Simulation summary

SCAN+rVV10 predicts that Ir2Ni4Al2C (P4/mmm) has a density of states within about 0.4 eV of the Fermi energy of 0.337 states/eV per atom.
vdW-DF3-opt1 gives PtWSe4 (R-3m, rhombohedral) (1:1 superlattice) a density of states within about 0.4 eV of the Fermi energy of 0.335 states/eV per atom.
r2SCAN+rVV10 predicts that Ca4CdSnPb (R3m, rhombohedral) (1:1 superlattice) has a density of states within about 0.4 eV of the Fermi energy of 0.222 states/eV per atom.
LDA gives rocksalt ZrC a density of states within about 0.4 eV of the Fermi energy of 0.169 states/eV per atom.